Calculated properties

At the PBEsol (partly with r²SCAN force constants) + T-matrix and Boltzmann transport level, Y on Ga's site in zinc-blende GaSb (space group F-43m) (neutral, Y relaxed off the site, like an interstitial beside a vacancy, 1e20 defects/cm³) (remark: the same calculation in r2SCAN missed its lab check; from a small supercell, whose images affect the defect strongly; the host's gap nearly or wholly closes in this functional) shows a phonon thermal conductivity at 200 K of 12.4 W/m-K, a phonon thermal conductivity at 400 K of 7.54 W/m-K and a phonon thermal conductivity at 600 K of 5.50 W/m-K.
At the r²SCAN + T-matrix and Boltzmann transport level, interstitial Si in ZnInGaO4 (space group R3m) (ordered model, charge +4, no free-carrier scattering, 1e20 defects/cm³, averaged over directions) (remark: this method missed its lab check on dopants that give free carriers; the defect's scattering is probably a little low; the real, disordered material conducts heat much less well; rough, as an atom is too loosely held to be harmonic; its structure depends on the supercell's size) shows a phonon thermal conductivity at 200 K of 12.6 W/m-K, a phonon thermal conductivity at 400 K of 8.14 W/m-K and a phonon thermal conductivity at 600 K of 6.12 W/m-K.
According to r²SCAN + T-matrix and Boltzmann transport, substitutional Br on the C site in β-silicon carbide (q = +1, defect density 1×10²⁰ cm⁻³, without phonon-carrier scattering) (remark: this method missed its lab check on dopants that give free carriers; the defect's scattering is probably a little low; may not be converged in the phonon mesh) has a phonon thermal conductivity at 200 K of 275 W/m-K, a phonon thermal conductivity at 400 K of 162 W/m-K and a phonon thermal conductivity at 600 K of 117 W/m-K.
At the r²SCAN + T-matrix and Boltzmann transport level, a Fe interstitial in AlSb (aluminum antimonide) (q = +1, S = 3/2, without phonon–carrier scattering, n_def = 1×10²⁰ cm⁻³) (remark: this method missed its lab check on dopants that give free carriers; the defect's scattering is probably a little low; leaves out scattering by the defect's spin or reorientation) shows a phonon thermal conductivity at 200 K of 43.6 W/m-K, a phonon thermal conductivity at 400 K of 25.0 W/m-K and a phonon thermal conductivity at 600 K of 17.4 W/m-K.
At the PBEsol (partly with r²SCAN force constants) + T-matrix and Boltzmann transport level, substitutional O on the Te site in ZnTe (zinc telluride) (neutral charge state, relaxed off-site O, defect density 1e20 cm^-3) (remark: the same calculation in r2SCAN missed its lab check) shows a phonon thermal conductivity at 200 K of 9.67 W/m-K, a phonon thermal conductivity at 400 K of 6.06 W/m-K and a phonon thermal conductivity at 600 K of 4.40 W/m-K.
According to r²SCAN + T-matrix and Boltzmann transport, Be on a lattice site in cubic C (carbon) (space group Fd-3m) (q = +1, S = 3/2, without phonon–carrier scattering, n_def = 1×10²⁰ cm⁻³) (remark: this method missed its lab check on dopants that give free carriers; leaves out scattering by the defect's spin or reorientation) has a phonon thermal conductivity at 200 K of 1800 W/m-K, a phonon thermal conductivity at 400 K of 647 W/m-K and a phonon thermal conductivity at 600 K of 491 W/m-K.